Compound  Symmetry  System  Method  Remark  Result
zircon-type hafnium orthosilicate  -  silicon-on-hafnium antisite, +1 charge state, S = 1/2, symmetry close to C1  r2SCAN on HSE06 geometries  a lower, rearranged state exists  combined contribution of all hafnium atoms to the net spin magnetisation -0.01 electrons; combined contribution of all oxygen atoms to the net spin magnetisation 1.04 electrons; combined contribution of all silicon atoms to the net spin magnetisation -0.02 electrons
baddeleyite-type hafnium dioxide  -  molybdenum at an interstitial site, -3 charge state, S = 1/2, symmetry close to C1  DD-PBE0 on HSE06 geometries  this charge is never the stable one  combined contribution of all hafnium atoms to the net spin magnetisation 0.22 electrons; combined contribution of all molybdenum atoms to the net spin magnetisation 0.48 electrons; combined contribution of all oxygen atoms to the net spin magnetisation 0.30 electrons
HfZrO4 (HZO)  #7  oxygen–zirconium divacancy (V_{O}–V_{Zr}), polar orthorhombic phase, alternating Hf/Zr (001) layers, charge state -1, S = 1/2, O site coordinated by 1 Hf and 2 Zr (average distance 2.11 Å), approximately C1 symmetry  DD-PBE0 on HSE06 geometries  this charge is never the stable one  combined contribution of all hafnium atoms to the net spin magnetisation -0.02 electrons; combined contribution of all oxygen atoms to the net spin magnetisation 1.02 electrons; combined contribution of all zirconium atoms to the net spin magnetisation -0.01 electrons